Simulation summary

HfTaNbC3 (P4mm), neutral Hf vacancy (site 1 of 2), 48-atom cell | DFT-PBEsol | electronic density of states near the Fermi level (within about 0.4 eV): 0.295 states/eV per atom
tetragonal Ca2Au4InAl3 (P-4m2, #115) | DFT-r2SCAN | a: 4.437 angstrom | lattice constant c: 10.68 angstrom